Within GGA-PBEsol, a cadmium-on-lithium substitution (Cd_Li) in Hf₂BiLiO₆ (R3, No. 146) (1-in-4 replacement) (remark: doubtful) is found to have a total magnetization of the cell of 0.260 Bohr magnetons and a maximum site-projected spin moment of 0.030 Bohr magnetons.

Within GGA-PBEsol, a mercury-on-gallium substitution (Hg_Ga) (site 2 of 2) in ordered Ga₀.₇₅Al₀.₂₅As (P4̄m2, No. 115) (biaxial ε∥ = +1% on (001), doping level 1/12) (remark: doubtful) is found to have a total magnetization of the cell of 0.123 Bohr magnetons and a maximum site-projected spin moment of 0.010 Bohr magnetons.

N substituting for O (4-fold site) in CdSnO3 (R32) (8.33% N) was studied in GGA-PBE, where its total magnetization of the cell equals 1.002 Bohr magnetons and its maximum site-projected spin moment equals 0.747 Bohr magnetons.

Within GGA-PBEsol, an antimony-on-lead substitution (Sb_Pb) (next to 1 Se and 5 Te) in ordered PbSe₀.₂Te₀.₈ (I4/mmm, No. 139) (doped with 10% antimony) (remark: doubtful) is found to have a total magnetization of the cell of 0.259 Bohr magnetons and a maximum site-projected spin moment of 0.072 Bohr magnetons.

Within GGA-PBEsol, a silicon-on-phosphorus substitution (Si_P) in KH₂PO₃Te (Cm, No. 8) (1-in-4 replacement) is found to have a total magnetization of the cell of 1 Bohr magnetons and a maximum site-projected spin moment of 0.176 Bohr magnetons.

Within GGA-PBE, a sulfur-on-chlorine substitution (S_Cl) in rock-salt NaCl (Fm3̄m, No. 225) (1-in-16 replacement) is found to have a total magnetization of the cell of 0.998 Bohr magnetons and a maximum site-projected spin moment of 0.478 Bohr magnetons.

Within revPBE+D3, a gallium-on-germanium substitution (Ga_Ge) in GeSi₂N₄ (P2₁/m, No. 11) (1-in-4 replacement) (remark: doubtful: the moment doesn't fit the electron count, so bands are partly filled on this k-mesh) is found to have a total magnetization of the cell of 0.684 Bohr magnetons and a maximum site-projected spin moment of 0.193 Bohr magnetons.

C substituting for N (site 5 of 6) in ScInN2 (Pmm2) (16.7% C) was studied in LDA (VWN) (remark: doubtful), where its total magnetization of the cell equals 0.045 Bohr magnetons and its maximum site-projected spin moment equals 0.021 Bohr magnetons.

An aluminum-on-silicon substitution (Al_Si) (site 2 of 4) in SiO₂ (P1, No. 1) (1-in-8 replacement) was studied in GGA-PBE, where its total magnetization of the cell equals 1 Bohr magnetons and its maximum site-projected spin moment equals 0.207 Bohr magnetons.

Within r2SCAN+rVV10, the neutral nitrogen vacancy (V_N) (site 3 of 4) in α-Ge₃N₄ (28 atoms per supercell) (remark: doubtful) is found to have a total magnetization of the cell of 0.335 Bohr magnetons and a maximum site-projected spin moment of 0.033 Bohr magnetons.

A neutral Ge vacancy in rutile GeO2 (P42/mnm) (48-atom cell) was studied in r²SCAN, where its total magnetization of the cell equals 4 Bohr magnetons and its maximum site-projected spin moment equals 0.451 Bohr magnetons.

Within r²SCAN, Al substituting for Sn in SnGeSTe (R3m) (1 in 7) is found to have a total magnetization of the cell of 1 Bohr magnetons and a maximum site-projected spin moment of 0.140 Bohr magnetons.

Se substituting for I in a sheet of In2SbI (25% Se) was studied in r²SCAN (remark: doubtful: the moment doesn't fit the electron count, so bands are partly filled on this k-mesh), where its total magnetization of the cell equals 0.556 Bohr magnetons and its maximum site-projected spin moment equals 0.062 Bohr magnetons.

A neutral Sr interstitial in rock-salt SrO (Fm-3m) (32-atom cell) was studied in GGA-PBE (remark: doubtful), where its total magnetization of the cell equals 0.448 Bohr magnetons and its maximum site-projected spin moment equals 0.018 Bohr magnetons.

The neutral gallium vacancy (V_Ga) in ordered Al₀.₅Ga₀.₅N (Cm, No. 8) (32-atom simulation cell, -1% equibiaxial strain parallel to (112̄0)) was studied in r2SCAN+D4, where its total magnetization of the cell equals 3 Bohr magnetons and its maximum site-projected spin moment equals 0.493 Bohr magnetons.

Within GGA-PBEsol, a neutral lithium antisite on the indium site (Li_In) in InLiSe₂ (Pna2₁, No. 33) (32 atoms per supercell) (remark: doubtful: the moment doesn't fit the electron count, so bands are partly filled on this k-mesh) is found to have a total magnetization of the cell of 1.228 Bohr magnetons and a maximum site-projected spin moment of 0.147 Bohr magnetons.